DFT-PBEsol gives Bi on the Ag site in α-GaAgO2 (R-3m, no. 166) (on 1 of 13 sublattice sites) a net μ_spin per cell of 1.926 μB.
optB88-vdW gives Ir on the Ni site in barium nickel oxide BaNiO3 (P6_3mc, no. 186) (on 1 of 6 sublattice sites) a net μ_spin per cell of 0.999 μB and a largest local magnetic moment (spin contribution) of 0.624 μB.
DFT (r2SCAN) gives a neutral Al vacancy (site 3 of 5) in GaAl7N8 (Amm2) (48-atom cell) (remark: doubtful) a net μ_spin per cell of 0.998 μB.
DFT (r2SCAN) predicts that Si on the Al site (site 2 of 4) in ordered Ga0.125Al0.875P (P-42m, no. 111) (on 1 of 14 sublattice sites) (remark: doubtful) has a net μ_spin per cell of 0.179 μB and a largest local magnetic moment (spin contribution) of 0.020 μB.
PBEsol+U predicts that Ga on the Sn site in tin titanium oxide Sn2TiO4 (P4_2/mbc, no. 135) (on 1 of 8 sublattice sites) has a net μ_spin per cell of 0.999 μB and a largest local magnetic moment (spin contribution) of 0.301 μB.
DFT (r2SCAN) predicts that Y substituting for Ag in chalcopyrite AgGaS2 (I-42d) (1 in 16) (remark: doubtful: the moment doesn't fit the electron count, so bands are partly filled on this k-mesh) has a net μ_spin per cell of 1.546 μB and a largest local magnetic moment (spin contribution) of 0.327 μB.
hybrid DFT (HSE06) gives Ba on the Cs site in cesium gold hydride Cs2AuH5 (I4mm, no. 107) (on 1 of 8 sublattice sites) (remark: doubtful: a missing or small moment may come from starting with too little spin, or none) a net μ_spin per cell of 0.000 μB and a largest local magnetic moment (spin contribution) of 0.000 μB.
DFT-PBEsol gives Cd on the Si site in ringwoodite (Mg2SiO4) (12.5% Cd doping) a net μ_spin per cell of 2 μB and a largest local magnetic moment (spin contribution) of 0.266 μB.